Simulation summary

At the DD-PBE0 level, the F_O defect in amorphous InGaZnO<sub>4</sub> (O site, originally CN = 3 with r(O–In) = 2.05, 2.06, 2.12 Å, E<sub>C</sub> − E<sub>F</sub> = 0, w.r.t. ½F<sub>2</sub> and ½O<sub>2</sub>) (remark: a learned potential made the glass; not checked against measurements; one site in one model) shows a charged-state formation energy (q = +1) of -0.33 eV.
According to rev-vdW-DF2//r²SCAN+rVV10, acetic acid adsorbed on α-cristobalite SiO2(101) with 2.4 OSiMe3 and 2.4 OH per nm² (coverage 0.61 per nm², reacted: C3H7O2 (with CH3 from the surface, on Si)) (remark: not checked against measurements; one of several forms of this termination; other products may be lower) has a reactive chemisorption energy, gas-phase reference (negative = exothermic) of -1.04 eV.